DFT results

With HSE06 ΔSCF on r2SCAN+rVV10 geometries, we obtain for an O atom (bonded to C, and to Hf of the surface; O-C 1.17 Å, O-surface Hf 2.45 Å; one of 2 alike) of intact adsorbed dicobalt hexacarbonyl tert-butylacetylene on bare, unpassivated (-111) surface of the monoclinic polymorph of HfO2 (coverage 0.76 per nm²) (remark: its lab check passed, but had no case like this; at best metastable, as a reacted form is lower; less sure, as electrons probably drifted into a level that the hole pulls down) a core-level O 1s binding energy (from the vacuum level of the adsorbate-free surface, calibrated to one measured line) of 538.40 eV and a core-level O 1s binding-energy shift (relative to the substrate's own line) of 2.92 eV.
With r2SCAN ΔSCF on r2SCAN+rVV10 geometries, we obtain for an O atom (in C4H13N2O3Si; bonded to 2 O) of the adsorbed product of the step O-SiH(NMe2)2* + O3 → O-SiH(NMe2)(NMeCH2-OOOH)* (earlier: SiH(NMe2)3 binds at O-H and loses NMe2 as HNMe2) on α-cristobalite SiO2(101) slab with single (Q3) silanols at a coverage of 4.9 nm⁻² (coverage 0.61 per nm²) (remark: its lab check passed, but had no case like this; the product may have lower forms; less sure, as electrons probably drifted into a level that the hole pulls down) a core-level O 1s binding energy (from the vacuum level of the adsorbate-free surface, calibrated to one measured line) of 540.49 eV, a core-level O 1s binding-energy shift (relative to the substrate's own line) of 2.52 eV and a final-state (screening) part of the O 1s shift (relative to the substrate's own line) of -0.55 eV.